DFT results

TaAlCu₄ (F4̄3m) by HSE06 → density of states within about 0.2 eV of the Fermi level 0.721 states/eV per atom
CsCl-type LaCd (Pm-3m) by PBEsol → density of states within about 0.2 eV of the Fermi level 1.289 states/eV per atom, mean Fermi velocity 3.242 10⁵ m/s, Drude plasma energy (mean over directions) 4.269 eV, resistivity times mean free path, ρλ (mean over directions) 12.05 10⁻¹⁶ Ω m²
AuF₂ (Cmce), uniaxial strain ε = +1% along [001] by HISS → density of states within about 0.2 eV of the Fermi level 0.315 states/eV per atom
SnPbGe₃Si₃ (Pm), (001) biaxial strain, ε_∥ = +2%, ε_⊥ = 0 by r²SCAN → density of states within about 0.2 eV of the Fermi level 0.039 states/eV per atom, energy relative to the unstrained cell 9.494 meV/atom, mean in-plane stress, positive in tension 2.902 GPa